At the r²SCAN+U level, Fe2Si2O7 (Aea2) shows a bulk modulus of 46 GPa.